| Formula | Space group | Method | Remark | Result |
|---|---|---|---|---|
| Ta2Mo2SSe7 | P3m1 | PBEsol | - | mean density of states in a window of roughly ±0.4 eV centred on EF 0.360 states/eV per atom |
| LiCo2O4 | P2/m | PBEsol | doubtful | mean density of states in a window of roughly ±0.4 eV centred on EF 0.536 states/eV per atom; spin polarization ratio near the Fermi energy -62.46 % |
| Cu2TlTe2 | I4/mmm | rSCAN | - | mean density of states in a window of roughly ±0.4 eV centred on EF 0.337 states/eV per atom |
| Ti3TaSi8 | Cm | PBEsol | - | mean density of states in a window of roughly ±0.4 eV centred on EF 0.336 states/eV per atom |